Relaxed structures from a DFT study of interstitial Na near the interface of SiO2 on Si3N4

They can include metastable forms and reference structures, such as a clean host or a free molecule. Learned potentials proposed many of the starting structures, and made any amorphous part.

A periodic cell (H11N81NaO75Si97, net moment 1 μB), relaxed in r2SCAN:
265
Lattice="11.3 0 0 0 11.3 0 0.0291 0.0511 25.4063" pbc="T T T"
O 6.308 10.124 0.107
Si 6.882 8.606 0.207
N 1.792 6.445 0.323
Si 3.224 9.706 0.29
O 10.527 10.567 0.304
O 9.004 5.89 0.352
N 10.727 7.847 0.406
Si 9.647 2.234 0.678
O 5.014 5.899 0.763
N 4.197 8.335 0.776
O 11.103 2.925 0.914
N 1.69 9.234 0.872
Si 1.174 1.995 1.036
Si 6.142 4.775 1.069
N 3.789 11.118 1.07
N 8.328 3.083 1.299
Si 3.491 3.82 1.325
Si 5.526 10.891 1.262
Si 10.021 6.6 1.391
N 6.291 1.016 1.602
O 2.569 2.526 1.659
N 5.104 3.491 1.71
N 9.281 0.843 1.81
N 6.643 7.937 1.786
Si 1.531 6.109 1.949
Si 10.643 11.102 1.868
N 11.206 5.487 1.992
Si 7.796 1.574 2.074
N 0.697 0.861 2.196
N 2.732 4.965 2.331
Si 5.041 8.379 2.331
N 7.124 5.266 2.422
Si 1.322 9.146 2.574
Si 5.531 2.129 2.713
Si 8.048 3.875 2.809
N 11 9.743 2.842
N 5.223 10.011 2.77
Si 7.407 6.916 2.924
N 9.164 7.111 2.879
H 10.28 9.032 2.926
Si 3.774 10.972 2.864
N 1.497 7.495 3.081
N 7.089 2.522 3.413
H 3.658 6.802 3.401
Si 10.996 4.598 3.454
N 2.398 10.144 3.504
N 4.333 1.198 3.597
N 4.403 7.443 3.634
N 0.899 3.417 3.732
Si 0.728 1.687 3.802
N 9.502 3.843 3.76
Si 2.419 4.237 3.849
H 9.758 1.917 4.099
N 10.477 1.287 4.424
Si 9.678 6.718 4.51
N 6.815 7.418 4.542
N 11.172 5.973 4.643
Si 1.392 6.851 4.737
N 3.535 3.471 4.85
N 2.454 5.592 4.824
N 1.969 1.121 4.87
Si 3.548 1.824 5.041
N 8.425 5.576 5.074
Si 5.224 7.184 5.113
Si 1.894 10.701 5.078
H 7.488 2.426 5.209
Si 9.026 4.056 5.474
N 0.319 10.418 5.661
Si 10.286 0.334 5.765
N 9.277 7.779 5.84
Si 7.766 6.876 5.865
N 8.122 2.703 5.972
Si 3.404 4.804 6.049
N 4.912 5.661 5.968
N 1.831 7.705 6.202
N 3.06 10.142 6.242
N 8.915 10.707 6.262
H 10.789 5.113 6.442
H 5.543 10.659 6.425
N 5.04 8.262 6.523
N 4.171 1.531 6.635
N 10.07 4.465 6.753
Si 3.33 8.517 6.784
Si 9.31 9.121 6.842
Si 4.273 11.146 6.961
N 10.737 0.866 7.306
N 2.222 5.181 7.399
Si 5.793 5.26 7.388
N 7.019 6.584 7.377
Si 0.37 10.659 7.363
Si 7.481 2.493 7.556
N 6.135 3.573 7.649
Si 1.8 6.789 7.725
N 7.718 9.152 7.745
Si 6.291 8.173 7.799
Si 7.991 10.906 7.757
N 6.822 0.876 7.896
Si 4.561 2.736 7.932
N 10.762 9.305 7.945
N 1.632 0.224 8.151
N 0.538 3.178 8.287
Si 10.234 3.811 8.279
N 3.137 7.694 8.325
Si 0.531 1.509 8.409
N 8.944 2.715 8.534
Si 1.913 4.09 8.652
N 4.219 10.877 8.691
N 4.931 5.564 8.828
Na 8.842 6.702 8.85
N 3.175 3.071 8.907
N 0.514 6.965 8.935
Si 5.653 0.463 9.201
N 8.885 11.161 9.204
Si 0.256 8.645 9.301
Si 4.293 7.022 9.421
N 5.61 8.175 9.433
Si 2.612 10.99 9.434
Si 9.423 1.454 9.601
N 5.098 1.954 9.643
N 10.162 4.917 9.648
H 5.272 4.975 9.579
N 1.703 9.561 9.871
N 11.105 1.272 9.981
N 1.683 4.848 10.203
Si 0.253 5.772 10.236
N 6.439 10.711 10.281
Si 3.586 2.306 10.4
H 9.649 4.459 10.398
N 2.436 0.983 10.691
Si 8.03 11.206 10.68
Si 5.841 9.195 10.808
N 10.908 8.708 10.894
N 8.452 1.598 10.994
N 3.866 6.504 11.023
H 8.805 7.095 11.096
Si 0.678 0.867 11.38
Si 2.932 5.026 11.362
Si 1.19 9.228 11.473
N 3.674 3.486 11.715
Si 10.005 7.583 11.809
N 11.164 6.273 11.873
O 7.028 8.773 11.886
N 4.454 9.205 11.898
N 8.697 10.761 12.228
Si 3.776 7.654 12.303
N 0.952 10.681 12.293
N 2.043 8.02 12.403
Si 9.093 1.169 12.502
N 10.794 1.603 12.603
O 2.246 5.428 12.797
O 5.626 4.758 12.913
Si 1.168 6.625 12.957
Si 7.421 9.95 12.989
N 6.083 11.084 13.034
Si 4.546 3.554 13.246
N 9.633 8.207 13.346
Si 4.602 10.271 13.311
H 10.168 9.052 13.53
O 3.261 11.161 13.54
O 5.435 2.268 13.598
O 8.06 1.632 13.695
N 4.675 7.072 13.737
Si 1.704 10.759 13.819
Si 6.031 5.981 13.894
O 7.482 6.773 13.865
Si 6.518 1.158 13.967
Si 0.13 1.9 14.138
O 1.238 3.067 14.162
O 0.842 6.886 14.532
Si 8.418 7.964 14.528
O 0.897 0.561 14.647
O 3.628 3.764 14.619
N 7.561 9.453 14.64
O 1.542 9.428 14.69
N 4.841 9.561 14.893
O 10.288 2.241 15.209
Si 4.529 7.928 15.235
O 6.229 5.177 15.3
Si 2.272 3.291 15.407
O 6.389 0.54 15.479
Si 1.547 8.022 15.471
Si 6.28 10.2 15.631
O 3.067 7.618 15.833
O 9.115 7.777 15.97
O 2.449 1.87 16.228
O 5.655 7.41 16.313
O 1.527 4.352 16.441
Si 6.347 5.975 16.699
Si 10.257 2.01 16.804
O 10.508 5.786 16.808
O 0.828 8.234 16.891
O 8.764 1.547 17.138
Si 9.314 6.787 17.232
O 6.164 9.952 17.239
O 0.099 0.973 17.257
O 7.835 6.098 17.334
Si 1.706 0.898 17.357
Si 0.221 4.668 17.399
O 1.98 10.575 17.469
O 10.588 3.37 17.579
O 5.475 5.128 17.72
Si 1.228 9.259 18.099
O 4.696 2.783 18.336
Si 7.985 1.783 18.526
O 7.289 3.249 18.56
Si 5.844 10.764 18.614
O 4.387 0.153 18.746
O 6.845 0.698 18.694
O 2.275 1.575 18.719
Si 5.81 3.903 18.706
O 9.691 7.502 18.65
O 11.101 9.714 18.723
O 0.617 5.127 18.883
Si 3.843 1.641 19.11
O 2.103 8.406 19.193
Si 9.993 8.844 19.531
O 9.065 1.489 19.684
O 8.572 9.572 19.75
O 6.044 9.832 19.93
O 5.742 4.605 20.153
O 3.844 6.551 20.184
Si 0.756 4.971 20.487
Si 2.519 7.464 20.47
O 3.954 2.113 20.649
O 1.86 3.804 20.695
Si 7.388 9.832 20.845
O 1.33 6.437 20.932
O 10.621 8.733 21.034
Si 4.846 5.601 21.06
Si 8.985 0.983 21.22
O 10.672 4.534 21.271
Si 3.15 3.235 21.49
O 7.683 11.316 21.479
O 10.259 0.055 21.579
O 2.908 8.445 21.711
O 5.81 6.524 21.944
O 8.971 2.401 22.009
O 4.003 4.536 21.954
O 7.301 8.693 21.993
Si 10.856 9.951 22.114
O 1.135 10.253 22.341
Si 10.06 3.535 22.44
O 2.674 2.436 22.786
Si 6.83 7.381 22.85
Si 2.2 9.195 22.947
O 11.298 2.648 22.965
O 8.105 6.455 23.253
O 10.143 9.455 23.472
Si 1.418 2.905 23.656
O 9.358 4.309 23.684
O 1.458 4.587 23.721
O 1.283 8.135 23.772
O 3.679 6.516 23.978
O 3.226 9.819 24.046
Si 8.345 5.339 24.42
N 6.121 7.762 24.36
Si 2.541 5.477 24.561
H 9.535 1.808 24.711
O 1.518 1.846 24.881
O 6.937 4.732 25.003
Si 4.715 7.137 25.1
Si 9.974 9.253 25.063
O 3.356 4.217 25.179
O 8.452 8.873 25.314
Si 1.083 7.969 25.364

A periodic cell (H11N81NaO75Si97, charge +1), relaxed in r2SCAN:
265
Lattice="11.3 0 0 0 11.3 0 0.0291 0.0511 25.4063" pbc="T T T"
O 6.288 10.172 0.112
Si 6.855 8.65 0.2
O 9.001 5.892 0.346
N 1.776 6.479 0.333
Si 3.202 9.754 0.284
O 10.492 10.603 0.314
N 10.711 7.882 0.407
Si 9.634 2.28 0.69
O 4.988 5.94 0.774
N 4.169 8.382 0.786
O 11.086 2.973 0.949
N 1.665 9.284 0.864
Si 1.151 2.034 1.053
Si 6.117 4.812 1.063
N 3.766 11.17 1.074
N 8.312 3.125 1.31
Si 3.473 3.848 1.32
Si 5.503 10.937 1.263
Si 10.005 6.628 1.369
N 6.269 1.059 1.619
O 2.547 2.562 1.686
N 5.082 3.53 1.723
N 9.264 0.89 1.832
N 6.604 7.988 1.786
Si 10.616 11.141 1.87
N 11.191 5.532 2.019
Si 1.519 6.147 1.954
Si 7.777 1.616 2.079
N 0.672 0.899 2.217
N 2.714 4.986 2.338
Si 5.009 8.436 2.338
N 7.099 5.301 2.418
Si 1.298 9.21 2.559
Si 5.515 2.176 2.723
Si 8.028 3.917 2.814
N 9.124 7.146 2.842
N 10.974 9.786 2.849
N 5.196 10.07 2.781
Si 7.365 6.952 2.894
H 10.263 9.062 2.895
Si 3.75 11.035 2.867
N 1.475 7.561 3.075
N 7.072 2.566 3.423
H 3.603 6.894 3.42
Si 10.977 4.641 3.474
N 2.377 10.198 3.502
N 4.3 1.277 3.626
N 4.371 7.501 3.656
Si 0.705 1.711 3.823
N 0.869 3.448 3.761
N 9.491 3.873 3.781
Si 2.38 4.254 3.843
H 9.718 1.877 4.088
Si 9.619 6.756 4.45
N 10.465 1.314 4.464
N 6.784 7.438 4.523
N 2.395 5.67 4.748
N 11.13 6.053 4.664
Si 1.352 6.941 4.717
N 1.949 1.153 4.908
N 3.436 3.531 4.983
Si 3.522 1.867 5.095
N 8.392 5.601 5.059
Si 5.208 7.231 5.123
Si 1.887 10.724 5.085
H 7.478 2.39 5.2
Si 8.978 4.074 5.476
N 0.317 10.404 5.663
Si 10.278 0.316 5.771
Si 7.724 6.902 5.844
N 9.224 7.823 5.794
N 8.087 2.707 5.969
Si 3.316 4.985 5.951
N 4.869 5.681 6.004
N 3.064 10.147 6.235
N 1.856 7.683 6.259
N 8.891 10.72 6.265
H 5.551 10.681 6.401
N 5.065 8.281 6.544
N 4.174 1.538 6.675
Si 3.364 8.542 6.809
N 9.797 4.607 6.917
Si 9.242 9.132 6.851
Na 10.748 6.641 7.022
Si 4.283 11.137 6.959
H 9.074 5.256 7.245
N 10.716 0.827 7.319
N 2.322 5.161 7.395
Si 5.798 5.271 7.41
N 7.022 6.562 7.359
Si 0.352 10.623 7.371
Si 7.467 2.48 7.562
N 6.061 3.54 7.632
N 7.685 9.175 7.729
Si 1.946 6.778 7.808
Si 7.979 10.912 7.776
N 6.796 0.869 7.927
Si 6.329 8.14 7.851
N 10.75 9.234 7.92
N 1.618 0.207 8.146
Si 4.659 2.548 8.081
N 0.521 3.182 8.167
Si 10.194 3.788 8.343
Si 0.511 1.498 8.393
N 3.231 7.712 8.359
N 8.911 2.67 8.559
Si 1.929 4.041 8.621
N 4.215 10.843 8.689
N 4.937 5.536 8.847
N 3.225 3.047 8.873
N 0.629 6.934 8.964
Si 5.659 0.372 9.246
N 8.887 11.139 9.217
Si 0.243 8.61 9.313
Si 2.593 10.968 9.433
Si 4.351 7.004 9.472
N 5.662 8.135 9.476
Si 9.407 1.433 9.635
H 5.305 4.956 9.594
N 5.095 1.868 9.702
N 10.201 4.872 9.672
N 1.687 9.543 9.862
N 11.104 1.303 9.976
N 1.704 4.789 10.172
H 9.457 4.722 10.341
Si 0.265 5.725 10.257
N 6.464 10.649 10.305
Si 3.565 2.285 10.425
N 2.419 0.977 10.676
Si 8.051 11.16 10.712
N 10.904 8.669 10.895
Si 5.878 9.138 10.86
N 8.441 1.559 11.022
N 3.873 6.478 11.04
H 8.799 7.033 11.072
Si 0.658 0.858 11.389
Si 2.938 5.001 11.36
Si 1.181 9.202 11.475
N 3.682 3.462 11.714
Si 9.974 7.534 11.797
N 11.177 6.247 11.871
O 7.055 8.737 11.936
N 4.471 9.171 11.911
Si 3.776 7.63 12.327
N 0.954 10.666 12.281
N 8.717 10.732 12.257
N 2.044 7.998 12.396
Si 9.093 1.145 12.531
N 10.794 1.587 12.608
O 2.24 5.4 12.783
O 5.619 4.739 12.924
Si 1.167 6.604 12.961
Si 7.442 9.925 13.03
N 6.097 11.057 13.042
Si 4.55 3.532 13.264
N 9.627 8.159 13.347
Si 4.614 10.245 13.324
O 3.267 11.135 13.52
O 5.435 2.239 13.594
H 10.207 8.966 13.56
O 8.062 1.609 13.718
N 4.663 7.045 13.756
Si 1.71 10.74 13.813
Si 6.023 5.956 13.918
O 7.47 6.749 13.894
Si 6.518 1.133 13.983
Si 0.136 1.887 14.146
O 1.242 3.055 14.163
O 0.853 6.868 14.534
Si 8.421 7.933 14.546
O 0.907 0.545 14.638
O 3.627 3.741 14.622
O 1.547 9.406 14.677
N 7.569 9.43 14.672
N 4.845 9.54 14.901
O 10.29 2.224 15.21
O 6.209 5.148 15.321
Si 4.526 7.91 15.253
Si 2.269 3.277 15.418
O 6.382 0.518 15.492
Si 1.546 8.01 15.479
Si 6.279 10.176 15.655
O 3.064 7.608 15.852
O 9.127 7.759 15.982
O 2.439 1.856 16.237
O 5.66 7.396 16.319
O 1.531 4.346 16.443
Si 6.344 5.959 16.715
Si 10.252 2 16.808
O 10.512 5.774 16.821
O 0.816 8.233 16.889
O 8.751 1.559 17.134
Si 9.315 6.77 17.247
O 0.087 0.953 17.255
O 7.837 6.079 17.337
O 6.14 9.937 17.258
Si 1.694 0.889 17.369
Si 0.227 4.657 17.407
O 1.974 10.567 17.476
O 10.601 3.355 17.584
O 5.464 5.135 17.747
Si 1.216 9.254 18.103
O 4.674 2.79 18.36
Si 7.969 1.786 18.522
O 7.27 3.248 18.568
Si 5.825 10.766 18.625
O 6.835 0.693 18.685
O 2.254 1.574 18.731
Si 5.794 3.904 18.728
O 9.683 7.489 18.666
O 11.088 9.706 18.727
O 4.371 0.16 18.759
O 0.626 5.121 18.889
Si 3.822 1.643 19.128
O 2.091 8.401 19.196
Si 9.98 8.839 19.536
O 9.053 1.495 19.678
O 8.557 9.568 19.754
O 6.027 9.839 19.943
O 5.731 4.603 20.177
O 3.832 6.552 20.195
Si 0.747 4.977 20.494
Si 2.508 7.467 20.475
O 3.929 2.111 20.67
O 1.84 3.806 20.723
Si 7.376 9.842 20.846
O 1.318 6.442 20.943
O 10.607 8.742 21.044
Si 4.832 5.604 21.073
Si 8.972 0.993 21.213
O 10.655 4.547 21.271
Si 3.136 3.24 21.508
O 7.673 11.325 21.479
O 10.249 0.072 21.576
O 2.897 8.456 21.713
O 8.955 2.409 22.006
O 3.987 4.544 21.973
O 5.789 6.533 21.963
O 7.284 8.711 22.004
Si 10.842 9.968 22.109
O 1.121 10.272 22.34
Si 10.038 3.547 22.433
O 2.66 2.455 22.816
Si 6.807 7.404 22.852
Si 2.19 9.217 22.939
O 11.274 2.669 22.981
O 8.085 6.487 23.268
O 10.13 9.484 23.477
Si 1.393 2.93 23.664
O 9.326 4.319 23.677
O 1.43 4.614 23.74
O 1.276 8.158 23.774
O 3.656 6.551 23.988
O 3.211 9.852 24.043
Si 8.325 5.355 24.411
N 6.096 7.8 24.365
Si 2.521 5.507 24.56
H 9.533 1.845 24.727
O 1.489 1.881 24.904
O 6.914 4.761 25.007
Si 4.69 7.179 25.106
Si 9.951 9.287 25.061
O 3.341 4.248 25.181
O 8.432 8.9 25.333
Si 1.068 8.004 25.361

A periodic cell (H11N81NaO75Si97, charge +1), relaxed in r2SCAN:
265
Lattice="11.3 0 0 0 11.3 0 0.0291 0.0511 25.4063" pbc="T T T"
O 6.305 10.167 0.117
Si 6.874 8.646 0.209
N 1.795 6.481 0.319
Si 3.216 9.752 0.282
O 10.51 10.605 0.305
O 9 5.911 0.353
N 10.724 7.882 0.407
Si 9.635 2.272 0.675
O 4.999 5.944 0.774
N 4.188 8.383 0.785
O 11.089 2.962 0.932
N 1.678 9.281 0.856
Si 1.16 2.03 1.039
Si 6.128 4.817 1.063
N 3.779 11.167 1.071
N 8.311 3.117 1.292
Si 3.485 3.844 1.305
Si 5.514 10.934 1.263
Si 10.015 6.632 1.379
N 6.275 1.058 1.614
O 2.56 2.556 1.663
N 5.093 3.532 1.716
N 9.27 0.884 1.82
N 6.63 7.987 1.8
Si 1.529 6.143 1.937
Si 10.625 11.139 1.864
N 11.205 5.522 1.988
Si 7.784 1.612 2.072
N 0.683 0.896 2.205
N 2.724 4.98 2.321
Si 5.03 8.434 2.338
N 7.111 5.302 2.42
Si 1.305 9.204 2.55
Si 5.524 2.176 2.716
Si 8.038 3.913 2.798
N 10.984 9.784 2.842
N 5.207 10.068 2.782
Si 7.396 6.948 2.913
N 9.153 7.131 2.878
H 10.272 9.063 2.906
Si 3.759 11.032 2.863
N 1.473 7.553 3.057
N 7.081 2.565 3.417
Si 10.986 4.623 3.434
H 3.618 6.895 3.422
N 2.385 10.192 3.494
N 4.308 1.278 3.621
N 0.886 3.439 3.734
N 9.498 3.863 3.743
N 4.395 7.495 3.652
Si 0.716 1.707 3.81
Si 2.391 4.255 3.829
H 9.728 1.875 4.071
N 10.473 1.308 4.446
Si 9.659 6.728 4.501
N 11.159 6.002 4.637
N 6.812 7.417 4.553
N 2.418 5.68 4.723
Si 1.341 6.928 4.699
N 1.958 1.15 4.899
N 3.44 3.533 4.98
Si 3.528 1.868 5.088
N 8.422 5.573 5.084
Si 5.226 7.219 5.117
Si 1.893 10.722 5.073
H 7.46 2.462 5.195
Si 9.034 4.052 5.457
N 0.324 10.413 5.659
Si 10.29 0.328 5.766
N 9.269 7.776 5.844
Si 3.311 4.991 5.942
Si 7.766 6.87 5.87
N 8.097 2.722 5.965
N 4.873 5.676 6
N 1.84 7.705 6.201
N 3.068 10.147 6.226
N 8.918 10.701 6.262
H 10.813 5.091 6.403
H 5.559 10.679 6.399
N 5.05 8.277 6.535
N 4.183 1.537 6.672
N 10.109 4.43 6.72
Si 3.336 8.529 6.785
Si 9.312 9.113 6.844
Si 4.285 11.133 6.949
N 10.743 0.855 7.309
N 2.283 5.169 7.361
Si 5.789 5.267 7.406
N 7.014 6.568 7.381
Si 0.371 10.645 7.361
Si 7.486 2.49 7.545
N 6.076 3.545 7.637
Si 1.819 6.788 7.719
N 7.721 9.145 7.748
Si 6.298 8.169 7.814
Si 8 10.899 7.755
N 6.819 0.87 7.911
N 10.768 9.287 7.94
N 1.643 0.205 8.142
Si 4.681 2.548 8.072
N 0.592 3.161 8.258
Si 10.27 3.791 8.252
N 3.152 7.686 8.318
Si 0.545 1.491 8.405
N 8.949 2.715 8.517
Si 1.972 4.066 8.622
N 4.232 10.841 8.681
N 4.917 5.549 8.831
N 3.276 3.088 8.876
Na 8.849 6.678 8.863
N 0.534 6.939 8.915
Si 5.676 0.374 9.224
N 8.898 11.156 9.194
Si 0.265 8.623 9.295
Si 4.299 7.017 9.431
N 5.626 8.152 9.443
Si 2.615 10.968 9.428
Si 9.426 1.451 9.594
N 10.199 4.887 9.625
H 5.253 4.963 9.587
N 5.114 1.863 9.694
N 1.711 9.542 9.862
N 11.11 1.278 9.972
N 1.732 4.836 10.162
Si 0.283 5.745 10.222
N 6.481 10.65 10.282
Si 3.587 2.296 10.416
H 9.68 4.431 10.373
N 2.434 0.989 10.664
Si 8.062 11.181 10.684
Si 5.869 9.15 10.835
N 10.918 8.679 10.884
N 8.459 1.58 10.988
N 3.883 6.497 11.026
H 8.819 7.059 11.092
Si 0.669 0.863 11.381
Si 2.957 5.019 11.355
Si 1.198 9.211 11.469
N 3.695 3.475 11.706
Si 10.018 7.552 11.807
N 11.188 6.246 11.853
O 7.055 8.743 11.907
N 4.472 9.188 11.899
N 8.72 10.748 12.231
Si 3.787 7.643 12.315
N 0.966 10.674 12.275
N 2.052 8.003 12.39
Si 9.102 1.162 12.503
N 10.803 1.6 12.596
O 2.256 5.407 12.78
O 5.629 4.75 12.917
Si 1.183 6.607 12.953
Si 7.443 9.936 13.001
N 6.102 11.07 13.021
Si 4.557 3.543 13.257
N 9.644 8.175 13.342
Si 4.62 10.261 13.313
H 10.203 8.999 13.546
O 3.274 11.149 13.516
O 5.441 2.249 13.584
O 8.068 1.627 13.686
N 4.678 7.061 13.742
Si 1.718 10.751 13.809
Si 6.035 5.968 13.907
O 7.486 6.758 13.872
Si 6.529 1.145 13.962
Si 0.139 1.897 14.139
O 1.244 3.066 14.159
O 0.86 6.875 14.523
Si 8.427 7.946 14.535
O 0.91 0.555 14.629
O 3.633 3.752 14.615
N 7.576 9.442 14.645
O 1.555 9.415 14.668
N 4.855 9.554 14.889
O 10.291 2.229 15.2
Si 4.537 7.923 15.241
O 6.224 5.165 15.311
Si 2.275 3.288 15.412
O 6.401 0.529 15.471
Si 1.554 8.018 15.47
Si 6.292 10.19 15.64
O 3.074 7.617 15.835
O 9.13 7.771 15.971
O 2.447 1.866 16.226
O 5.671 7.409 16.307
O 1.538 4.357 16.437
Si 6.354 5.972 16.708
Si 10.258 2.01 16.8
O 10.521 5.79 16.81
O 0.828 8.24 16.88
O 8.76 1.565 17.131
O 0.098 0.967 17.247
Si 9.324 6.785 17.24
O 6.159 9.953 17.243
O 7.846 6.094 17.331
Si 1.704 0.899 17.362
Si 0.232 4.67 17.4
O 1.982 10.576 17.465
O 10.603 3.37 17.568
O 5.474 5.144 17.734
Si 1.226 9.263 18.096
O 4.687 2.8 18.347
Si 7.981 1.797 18.521
O 7.282 3.26 18.562
Si 5.84 10.776 18.615
O 4.383 0.168 18.745
O 6.845 0.706 18.681
O 2.268 1.583 18.721
Si 5.805 3.915 18.72
O 9.693 7.505 18.656
O 11.098 9.717 18.717
O 0.626 5.13 18.884
Si 3.836 1.653 19.117
O 2.102 8.409 19.186
Si 9.991 8.852 19.532
O 9.063 1.505 19.677
O 8.569 9.579 19.751
O 6.04 9.847 19.931
O 5.741 4.617 20.167
O 3.844 6.565 20.191
Si 0.754 4.986 20.489
Si 2.518 7.478 20.469
O 3.943 2.122 20.658
O 1.852 3.817 20.709
Si 7.385 9.851 20.842
O 1.328 6.452 20.933
O 10.622 8.754 21.037
Si 4.844 5.615 21.069
Si 8.98 1.004 21.214
O 10.665 4.557 21.27
Si 3.146 3.249 21.497
O 7.68 11.336 21.473
O 10.255 0.08 21.578
O 2.904 8.468 21.705
O 8.962 2.422 22.004
O 3.997 4.552 21.964
O 5.803 6.54 21.96
O 7.292 8.719 21.999
Si 10.852 9.977 22.11
O 1.131 10.282 22.342
Si 10.047 3.558 22.434
O 2.668 2.458 22.799
Si 6.821 7.41 22.853
Si 2.199 9.224 22.937
O 11.283 2.676 22.972
O 8.101 6.494 23.264
O 10.138 9.483 23.473
Si 1.405 2.933 23.654
O 9.341 4.33 23.682
O 1.447 4.617 23.728
O 1.283 8.162 23.765
O 3.676 6.555 23.979
O 3.225 9.85 24.04
Si 8.336 5.367 24.416
N 6.114 7.8 24.369
Si 2.54 5.509 24.549
H 9.534 1.836 24.713
O 1.499 1.88 24.889
O 6.923 4.772 25.004
Si 4.705 7.18 25.104
Si 9.966 9.287 25.059
O 3.361 4.249 25.165
O 8.448 8.903 25.334
Si 1.079 8.003 25.354
